DFT results

Within RPBE, a near-interface As dangling bond in Al2O3/In0.5Ga0.5As(110) with two As-Ga back bonds and one As-In back bond (1.0 Å into the In0.5Ga0.5As from interface 1, the upper (110) face of In0.5Ga0.5As against Al2O3, total charge 0, reaction: As• + H2O → As-OH + H) (remark: one path at one site in one model; the released atom ends up bonded, not free; an end point may not be fully relaxed; more than one step, with one saddle converged; not checked against measurements) is found to have a transition-state energy relative to the isolated neutral dangling bond and gas-phase H2O of 2.10 eV. Within LDA on PBEsol geometries, random substitution of molybdenum by carbon in Mo3Si (space group #223) (c = 6.2/100 per lattice site, or 8% relative to Mo sites only) (remark: many defects may have changed form on relaxing) is found to have a g(EF), electronic density of states per atom at the Fermi level of 0.52 states/(eV atom). Within r2SCAN+rVV10, a lone Au atom adsorbed on Mo(110) with both in-plane lattice constants expanded by 3% is found to have a d_min(adatom–Mo) at the lowest-energy adsorption site of 2.69 Å, an elevation above the unadsorbed surface's outermost atom at the energetically lowest site of 2.03 Å, a Bader charge at the lowest-energy site of -0.61 e and an adatom local spin magnetic moment, magnitude, by Hirshfeld analysis at the energetically most favourable site of 0.00 μB. a free-standing (101) film of 5 cation layers cut from tetragonal (P42/nmc) Hf0.5Zr0.5O2 (indexed on a 3.6 × 3.6 × 5.2 Å cell, Hf and Zr in alternate planes, with 1 × (O replaced by 2 F) on each face per 45 Å² cell) was studied in r2SCAN on r2SCAN+rVV10 geometries (remark: not checked against measurements; the bare film is only metastable), where its total-energy change per oxygen atom of the bare film replaced by 2 F, with uptake of HF and release of H2O (exothermic if negative) equals -2.604 eV. Within DD-r2SCAN, a molybdenum-on-gallium substitution (Mo_Ga) in 3C-GaP (net spin moment: 2 μB for charge +1, 1 μB for charge 0) (remark: such values missed their lab check) is found to have a free-to-bound emission linewidth at 0 K (electron capture in charge state +1) of 0.12 eV and a 0 K emission peak width (FWHM) for capture of a VBM hole by the 0 charge state of 0.12 eV. Ni(Me-amd)2 adsorbed on Al-terminated Ni2Al3(10-11) (Me-amd: N,N'-dimethylacetamidinate) was studied in detailed balance with unit sticking on r2SCAN+rVV10//rev-vdW-DF2 (remark: the same calculation in rev-vdW-DF2 missed its lab check on binding energies; some starts fell apart, so it may be short-lived), where its desorption rate constant at 200 °C, log10(k/s⁻¹) equals -37.6, its desorption rate constant at 300 °C, log10(k/s⁻¹) equals -27.3 and its desorption rate constant at 400 °C, log10(k/s⁻¹) equals -20.0. The band of the wag of H bonded to Ru and Si (mixed with the symmetric Ru-Si stretch of SiH bonded to three Ru; the lower in wavenumber of 2 such; one mode per cell) at the reacting site before the step Cl* + SiH3* → SiH3Cl (earlier: SiH3Cl dissociates at its bond to Cl) on bare (0001)-oriented Ru (slab model with a cell area of 1.0 nm²) was studied in DFT (PBEsol) (remark: such values missed their lab check in r2SCAN+rVV10), where its harm. freq. equals 349 cm⁻¹. Within LAK on r2SCAN geometries, an O atom (bonded to 2 Ga and 1 Zn; 3.09 Å from the defect) at an O vacancy with one H 2.2 Å away (charge -1; as H on metal; the missing O was bonded to 1 Ga and 2 Zn; the metals nearest to the vacant site are Zn at 1.6 Å, Ga at 1.7 Å, Zn at 1.7 Å, Zn at 2.7 Å and Zn at 3.3 Å) in am-InGaZnO4 (remark: such values missed their lab check; a learned potential made the glass; it may ionize in a larger cell; metals trap two of the electrons, and in HSE06 such forms are almost never as stable as charge +1) is found to have an electric quadrupole coupling constant C_Q of the O-17 nucleus of 3.92 MHz.